Simulation summary

Formula & Space group & Case & Method & Remark & Result \\
\hline
θ-Al$_2$O$_3$ & - & fluorine-fluorine pair ($\mathrm{F_{O}}$–$\mathrm{F_{O}}$), charge +1, spin 1/2, on the O site with 3 Al at a mean 1.83 Å and the O site with 3 Al at a mean 1.79 Å, about C1 symmetry, nucleus: O with 3 Al at 1.76 to 1.88 Å, 3.07 Å from the atom with the most spin & HSE06 & this charge is never the stable one & isotropic part of the ¹⁷O hyperfine tensor -32.3 MHz; anisotropic part b of the ¹⁷O hyperfine interaction (A∥ = a$_{iso}$ + 2b) -4.29 MHz; electric quadrupole interaction constant eQV_zz/h of O-17 3.10 MHz; asymmetry parameter η 0.23; site spin magnetisation (Voronoi-cell integration) 0.046 electrons; PAW-sphere s spin population of the atom 0.004 electrons \\
baddeleyite-type HfO$_2$ & - & indium-scandium pair ($\mathrm{In_{Hf}}$–$\mathrm{Sc_{Hf}}$), charge -1, spin 1/2, about C1 symmetry, nucleus: O with 2 Hf at 2.05 to 2.07 Å and 1 Sc at 2.15 Å, 2.4 Å from the atom with the most spin & r2SCAN on HSE06 geometries & a lower, rearranged state exists; in a test radical the isotropic part was over 25% off the all-electron value & isotropic part of the ¹⁷O hyperfine tensor -50.2 MHz; anisotropic part b of the ¹⁷O hyperfine interaction (A∥ = a$_{iso}$ + 2b) -38.1 MHz \\
monoclinic ZrO2 & P21/c & Nb on Zr's site, charge -1, spin 1, about C1 symmetry, nucleus: O with 3 Zr at 2.14 to 2.23 Å and 1 Nb at 2.23 Å, 2.23 Å from the atom with the most spin & HSE06 & - & isotropic part of the ¹⁷O hyperfine tensor 1.49 MHz; anisotropic part b of the ¹⁷O hyperfine interaction (A∥ = a$_{iso}$ + 2b) -1.60 MHz; electric quadrupole interaction constant eQV_zz/h of O-17 -0.78 MHz; asymmetry parameter η 0.47; site spin magnetisation (Voronoi-cell integration) 0.060 electrons; p-projected spin magnetization within the atom's PAW sphere 0.010 electrons \\
HfZrO4 & Pc & Mg on Hf's site next to Ta on Hf's site, polar orthorhombic phase, Hf and Zr in alternate (001) planes, charge -2, spin 1/2, about C1 symmetry, nucleus: O with 2 Zr at 2.11 to 2.18 Å, 1 Mg at 2.14 Å and 1 Ta at 2.19 Å, 2.19 Å from the atom with the most spin & r2SCAN on HSE06 geometries & in a test radical the isotropic part was over 25% off the all-electron value & isotropic part of the ¹⁷O hyperfine tensor -3.09 MHz; anisotropic part b of the ¹⁷O hyperfine interaction (A∥ = a$_{iso}$ + 2b) -3.75 MHz \\
monoclinic Ga$_2$O$_3$ & - & substitutional technetium on the gallium site, charge +3, spin 1/2, on the Ga site with 4 O at a mean 1.84 Å, about Cs symmetry, nucleus: O with 1 Tc at 1.75 Å and 1 Ga at 2.18 Å, 1.75 Å from the atom with the most spin & DD-PBE0 on HSE06 geometries & - & isotropic part of the ¹⁷O hyperfine tensor -3.08 MHz; anisotropic part b of the ¹⁷O hyperfine interaction (A∥ = a$_{iso}$ + 2b) -12.5 MHz; electric quadrupole interaction constant eQV_zz/h of O-17 3.41 MHz; site spin magnetisation (Voronoi-cell integration) 0.048 electrons \\
α-quartz SiO2 & P3221 & Hf on Si's site next to N on O's site, charge +1, spin 1, about C1 symmetry, nucleus: O with 2 Si at 1.60 to 1.62 Å, 2.62 Å from the atom with the most spin & PBEsol on HSE06 geometries & - & isotropic part of the ¹⁷O hyperfine tensor -9.35 MHz; anisotropic part b of the ¹⁷O hyperfine interaction (A∥ = a$_{iso}$ + 2b) -3.27 MHz; electric quadrupole interaction constant eQV_zz/h of O-17 -4.71 MHz; site spin magnetisation (Voronoi-cell integration) 0.048 electrons \\
HfSiO4 & I41/amd & La on Hf's site next to Y on Hf's site, charge 0, spin 1, about C1 symmetry, nucleus: O with 1 Si at 1.60 Å, 1 Y at 2.29 Å and 1 La at 2.38 Å, 5.39 Å from the atom with the most spin & r2SCAN on HSE06 geometries & the defect's images may have set the spin's place; in a test radical the isotropic part was over 25% off the all-electron value & isotropic part of the ¹⁷O hyperfine tensor -16.5 MHz; anisotropic part b of the ¹⁷O hyperfine interaction (A∥ = a$_{iso}$ + 2b) -25.4 MHz \\
hexagonal La$_2$O$_3$ & - & substitutional manganese on the lanthanum site, charge 0, spin 2, about C1 symmetry, nucleus: O with 1 Mn at 1.93 Å and 4 La at 2.72 to 2.89 Å, 1.93 Å from the atom with the most spin & PBEsol on HSE06 geometries & - & isotropic part of the ¹⁷O hyperfine tensor -0.71 MHz; anisotropic part b of the ¹⁷O hyperfine interaction (A∥ = a$_{iso}$ + 2b) 2.87 MHz; electric quadrupole interaction constant eQV_zz/h of O-17 -3.06 MHz; site spin magnetisation (Voronoi-cell integration) 0.070 electrons \\
wurtzite ZnO & P63mc & Ag on Zn's site next to N on O's site, charge +2, spin 1, about Cs symmetry, nucleus: O with 4 Zn at 1.91 to 2.06 Å, 4.68 Å from the atom with the most spin & DD-PBE0 on HSE06 geometries & - & isotropic part of the ¹⁷O hyperfine tensor 2.40 MHz; anisotropic part b of the ¹⁷O hyperfine interaction (A∥ = a$_{iso}$ + 2b) 0.73 MHz; site spin magnetisation (Voronoi-cell integration) -0.008 electrons \\